Q: What does DFT-PBE give for FeMnPt in Fmm2, no. 42 (-4.5% uniaxial strain along [001], other dimensions held)?
A: The density of states within about 0.4 eV of the Fermi energy is 1.040 states/eV per atom, the largest on-site spin moment is 2.304 Bohr magnetons and the stress along the uniaxial loading direction (positive for tension) is -12.83 GPa.